| Formula | Symmetry | Functional | Result |
|---|---|---|---|
| MgB4O7 | Cmcm | r²SCAN | mean Bader charge (Mg) 1.78 e; mean Bader charge (B) 2.44 e; mean Bader charge (O) -1.65 e |
| Ag1 In1 Sc2 | P4/mmm | r²SCAN | field gradient Vzz (In) -7.83 ×10²¹ V/m²; field gradient's asymmetry (In) 0.00; quadrupole coupling size (In) 146 MHz; highest NQR line (In) 24.4 MHz |